HSE06 gives the magnesium-vacancy pair (Mg<sub>Si</sub>–v<sub>Si</sub>) in 4H-SiC (space group P6<sub>3</sub>mc, No. 186) (4H polytype, charge +1, spin 3/2, on the quasi-cubic site of Si and the quasi-cubic site of Si, about C1 symmetry, nucleus: Si with 4 C at 1.84 to 1.89 Å, 1.84 Å from the atom with the most spin) (remark: a state with opposed spins is lower; the ground state is unsure; the isotropic part lacks core polarization) a Fermi-contact hyperfine coupling a for silicon-29 of 12.0 MHz and a silicon-29 dipolar hyperfine coupling constant (A∥ − A<sub>iso</sub>)/2 of 0.27 MHz. PBEsol on HSE06 geometries gives the platinum-carbon pair (Pt<sub>Si</sub>–C<sub>i</sub>) in Si (charge +1, spin 1/2, about Cs symmetry, nucleus: Si with 1 C at 1.81 Å and 3 Si at 2.34 to 2.39 Å, 1.81 Å from the atom with the most spin) (remark: the isotropic part lacks core polarization) a Fermi-contact hyperfine coupling a for silicon-29 of 16.7 MHz and a silicon-29 dipolar hyperfine coupling constant (A∥ − A<sub>iso</sub>)/2 of 0.90 MHz.